{"compound": "CaPdCd2", "space_group": "Pnma", "system": "r2SCAN structure, axes c < a < b", "method": "HSE06", "product ρλ of resistivity and mean free path (constant mean free path, along a) [×10⁻¹⁶ Ω m²]": 15.9, "product ρλ of resistivity and mean free path (constant mean free path, along b) [×10⁻¹⁶ Ω m²]": 13.7, "product ρλ of resistivity and mean free path (constant mean free path, along c) [×10⁻¹⁶ Ω m²]": 18.9, "product ρλ of resistivity and mean free path (constant mean free path, from the conductivity's mean over directions) [×10⁻¹⁶ Ω m²]": 15.9}